trigonal Ba3U2SnS9 in P-3m1
functional: r²SCAN+rVV10
average electron effective mass: 9.30 m_e

triclinic C14H14CdCl2N2O4 in P-1
functional: r²SCAN+rVV10
average electron effective mass: 4.30 m_e